DFT results

| compound | space group | system | theory | remark | result |
|---|---|---|---|---|---|
| zinc-blende aluminum arsenide | - | Na atom occupying an Al lattice site | DFT (r2SCAN) | this charge state isn't settled | distance from the Na atom to its nearest neighbour, As (charge 0) 2.75 Å; displacement of the Na atom from the lattice site (charge 0) 0.83 Å |
| zinc-blende indium arsenide | - | Na atom occupying an In lattice site | DD-RSH-CAM | this charge state isn't settled | distance from the Na atom to its nearest neighbour, As (charge 0) 2.73 Å; displacement of the Na atom from the lattice site (charge 0) 0.73 Å; distance from the Na atom to its nearest neighbour, As (charge -1) 2.67 Å; displacement of the Na atom from the lattice site (charge -1) 0.56 Å |
| In$_3$AlAs$_4$ (indium aluminum arsenide) | P$\bar{4}$3m, No. 215 | Na atom occupying an Al lattice site, ordered alloy | hybrid DFT (HSE06) | - | distance from the Na atom to its nearest neighbour, As (charge 0) 2.79 Å; displacement of the Na atom from the lattice site (charge 0) 0.56 Å; distance from the Na atom to its nearest neighbour, As (charge -1) 2.73 Å; displacement of the Na atom from the lattice site (charge -1) 0.51 Å; distance from the Na atom to its nearest neighbour, As (charge -2) 2.67 Å; displacement of the Na atom from the lattice site (charge -2) 0.03 Å |
| zinc-blende gallium arsenide | F$\bar{4}$3m, No. 216 | Na atom occupying a Ga lattice site | DD-RSH-CAM | - | distance from the Na atom to its nearest neighbour, As (charge 0) 2.72 Å; displacement of the Na atom from the lattice site (charge 0) 1.05 Å; distance from the Na atom to its nearest neighbour, As (charge -1) 2.59 Å; displacement of the Na atom from the lattice site (charge -1) 0.66 Å; distance from the Na atom to its nearest neighbour, As (charge -2) 2.53 Å; displacement of the Na atom from the lattice site (charge -2) 0.09 Å |
| CuAu-ordered GaAlAs$_2$ | - | Na atom occupying a Ga lattice site, ordered alloy | DFT (r2SCAN) | - | distance from the Na atom to its nearest neighbour, As (charge -1) 2.66 Å; displacement of the Na atom from the lattice site (charge -1) 0.20 Å |